According to r2SCAN on r2SCAN+rVV10 geometries, a surface In atom (bonded to 3 As, and to Cl of the adsorbate; 0.3 Å below the adsorbate-free surface's top heavy atom) beside reacted Cl2 (split into Cl (on In) and Cl (on As)) on clean In0.5Ga0.5As(110) (coverage = 0.69/nm2) (remark: the alloy is an ordered stand-in; other products may be lower) has a ground-state q_Bader(In) of 1.00 e and a net Bader charge of the core-ionized indium atom, core-hole charge included of 1.13 e.
According to r²SCAN, the In–In complex (In_{Ge}–In_{Ge}) in alpha-germanium (at the measured lattice, charge 0, atom: In with 3 Ge at 2.54 to 2.55 Å and 1 In at 2.86 Å, part of the defect) has an In Bader charge q (ground state) of 0.31 e.
According to r2SCAN on r2SCAN+rVV10 geometries, an In atom (in C2H6In; bonded to 2 C, and to 2 O of the surface) of the adsorbed product of the step O-H* + InMe3 → O-InMe2* + CH4 on GaN(0001) with 75% OH and 25% H2O on the top-layer Ga sites (coverage = 0.95/nm2) (remark: the slab has an unscreened polarization field; the surface is metastable, as it has a lower form; the product may have lower forms) has a ground-state q_Bader(In) of 1.49 e, a net Bader charge of the core-ionized indium atom, core-hole charge included of 1.88 e and a change in adsorbate Bader electron population from the ground state to the core-hole state (overestimates electron transfer) of 0.22.
At the r²SCAN level, the Mo–Mg complex (Mo_{In}–Mg_{In}) in bixbyite indium(III) oxide (space group Ia-3) (charge state +2, on the In site with 6 O neighbors at 2.18 Å and the In site with 6 O neighbors at 2.13–2.23 Å) shows a Bader charge on a single In atom at 4.3 Å from the defect centre of 1.93 e, a Bader charge on a single In atom at 4.4 Å from the defect centre of 1.93 e and a Bader charge on a single In atom at 4.9 Å from the defect centre of 1.93 e.
At the r²SCAN level, In_{i} diffusion in ditantalum nitride (Ta2N) (space group P-31m) shows a Bader charge of In in the lowest-energy configuration of -0.80 e, a magnetic moment of In in the lowest-energy state of 0 μ_B, a ΔV_rel (ground state) of 25.9 Å^3 and a nearest indium-tantalum separation in the lowest-energy state of 2.48 Å.